DFT results

Task: estimate the rev-vdW-DF2//r2SCAN+rVV10 result for the reaction Zr* + 4 F* + 3 HBr(g) → Zr vacancy + ZrFBr3(g) + 3 HF(g) at a top Zr atom (originally bonded to 6 F) on β-phase ZrF<sub>4</sub>(100) (A = 1.54 nm² per surface cell) (remark: r2SCAN+rVV10 missed its lab check on which materials etch).
Answer: overall reaction energy per atom removed 3.22 eV

Q: What does r2SCAN+rVV10 give for the etch reaction AlF3(s) + 2 PMe3(g) → AlF3(PMe3)2(g) of AlF<sub>3</sub>(s) (R-3c)?
A: The overall reaction energy per atom removed is 1.10 eV.